With PBE, we obtain for TiSiO4 in Cmmm an E_form of -2.77 eV/atom. With PBE, we obtain for Mo2 Re1 S8 W1 in P3m1 a theoretical band gap Eg of 0.00 eV. Calculations on Mo2 P4 Ta1 W1 in Cm with SevenNet-0 (machine-learned potential) (remark: without LO-TO splitting) yield a highest phonon wavenumber at q = 0 (without LO–TO splitting) of 370 1/cm. With PBEsol, we obtain for B4 Fe1 Mn1 Mo4 in P4/m (ε_biax = +3% in the (001) plane) a density of states within about 0.2 eV of the Fermi energy of 0.508 states/eV per atom, a spin polarisation in the vicinity of the Fermi level of -17.44 %, a highest spin moment of any atom of 1.990 μB, a strain energy of 28.12 meV per atom and an average in-plane stress (σxx + σyy)/2 (tensile > 0) of 14.20 GPa. With PBEsol, we obtain for Cd1 Cu2 O3 in P3m1 (ε_biax = -1.6% in the (0001) plane) a strain perpendicular to the (0001) plane of 1.717 %. With PBE, we obtain for hollandite-type KRu4O8 (ε_[001] = +0.5%, uniaxial) a density of states within about 0.4 eV of the Fermi energy of 0.683 states/eV per atom, a strain energy of 0.227 meV per atom and a uniaxial stress σ (positive in tension) of 1.600 GPa. With r²SCAN+D3(BJ), we obtain for TiPt3Se8 in C2/m (-1.2% biaxial strain in the (100) plane) an atomic volume of 21.6 Å^3/atom. With PBE, we obtain for Ba4 Hf1 Nb2 O12 Zr1 in P4/mmm a density of states within about 0.4 eV of the Fermi energy of 0.213 states/eV per atom. With PET-MAD-S 1.6 (machine-learned potential), we obtain for InGaN2 in Pmc21 (+0.75% uniaxial strain along [010]) a strain energy of 0.506 meV per atom and a uniaxial stress σ (positive in tension) of 1.633 GPa. Calculations on TaVSe5 in C2/m with PBEsol yield a density of states within about 0.4 eV of the Fermi energy of 0.592 states/eV per atom, a spin polarisation in the vicinity of the Fermi level of 10.55 % and a highest spin moment of any atom of 0.474 μB. Calculations on B1 AgBr (2 GPa) with r2SCAN yield a theoretical band gap Eg of 1.25 eV. In experiments on AgBr (Fm-3m) at ambient pressure, the band gap is 2.8 eV (probably from optical gap). Calculations on Mo1 S3 Se1 W1 in P3m1 with PBEsol0 yield a theoretical band gap Eg of 1.83 eV. Calculations on ordered W0.25Mo0.75Te2 in Pmm2 (ε_biax = -1% in the (010) plane) with r²SCAN+rVV10 yield an atomic volume of 25.4 Å^3/atom. Calculations on xifengite (Fe5Si3) with PBE yield a density of states within about 0.4 eV of the Fermi energy of 0.852 states/eV per atom, a spin polarisation in the vicinity of the Fermi level of -47.80 % and a highest spin moment of any atom of 1.868 μB. As measured, it has an ordered moment of 1.55 μB (D8_8 (Mn5Si3 type), for Fe, 0 K, 6g site). With HSE06, we obtain for Pb2ZrSnO6 in Pmm2 a theoretical band gap Eg of 3.42 eV. Calculations on As3 N5 in Imm2 (ε_biax = +1.2% in the (100) plane) with PBE0@PBE yield a theoretical band gap Eg of 3.09 eV.